compound	space group	case	theory	result
Y3Au3Ag3Al2Ga	Imm2	ε_[001] = +2.4%, uniaxial	DFT (PBEsol)	largest Ag–ligand distance in the first coordination shell 3.719 Å; average transverse strain -1.016 %
Ag3As11	Cm	+2% (001) biaxial strain	HSE06 hybrid DFT	largest Ag–ligand distance in the first coordination shell 2.807 Å